monoclinic Cd$_2$S$_3$SeSn [Cm, no. 8] | TASK | hole mass (harmonic mean over directions): 0.857 m_e